crystal; symmetry; case; method; valence band maximum below the vacuum level [eV]
monoclinic Ba2BiTaO6(010); C2/m; 12.2 Å slab; GGA-PBE; 5.19